At the r2SCAN+rVV10 level, a shorted capacitor of polar (Pca21) Hf0.5Zr0.5O2 (001) between W(110) electrodes (8 cation planes thick, ordered alloy, bcc W strained to fit the film, single domain, polarization counted from cubic fluorite, with Ga in place of all the outermost cations and 1/2 O removed for each outermost cation at its top interface, polarized toward the top interface, planes counted from the interface that the polarization points away from) (remark: not checked against measurements; an interface reacted) shows a density of states at the Fermi level in cation plane 7 of 0.0086 per eV per cation and a density of states at the Fermi level in cation plane 8 of 0.071 per eV per cation. At the HSE06 on r2SCAN geometries level, an In atom (bonded to 6 O; 3.89 Å from the defect) at an O vacancy holding two H (charge 0; as two H on metals; the missing O was bonded to 2 Ga and 1 Zn; nearest metals Zn at 1.7 Å, Ga at 1.9 Å, Ga at 2.1 Å, Ga at 3.1 Å and Zn at 3.3 Å) in amorphous indium gallium zinc oxide with an atomic ratio of In:Ga:Zn = 1:2:1 (remark: such values missed their lab check, which had only other elements; a learned potential made the glass; the sign means little, as η is near 1) shows a quadrupole coupling C_Q of ¹¹⁵In of 208 MHz. According to RPBE on rescaled rev-vdW-DF2 geometries, one In atom filling a single Si vacancy 1.6 Å beneath the Ni/Si-terminated (010) facet of NiSi (lattice parameters b < a < c) (remark: the same calculation in rev-vdW-DF2 missed its lab check on pure metals; metastable, as a structure with a displaced host atom lies lower) has a substitution energy (In taken from gaseous InH3 minus 3/2 H2, Si returned to solid Si) of -0.21 eV and a segregation energy (from the like site 5.0 Å deep, negative if this site is favored) of 0.03 eV. At the HSE06 ΔSCF on r2SCAN+rVV10 geometries level, an F atom (in F2S, which has no bond to the surface; bonded to S; one of 2 alike) of reacted SF4 (split into F2S (with no bond to the surface) and 2 × F (on Si)) on Si(100)-(2×1) with one OH and one H coadsorbed on each dimer in a non-alternating arrangement along the row (surface coverage 0.85 nm⁻²) (remark: its lab check passed, but had no case like this; the surface is metastable, as it has a lower form; other products may be lower; less sure, as electrons probably drifted into a level that the hole pulls down; a charge-transfer final state, so the main line may lie higher) shows a core-level F 1s binding energy (from the vacuum level of the adsorbate-free surface, calibrated to one measured line) of 691.63 eV.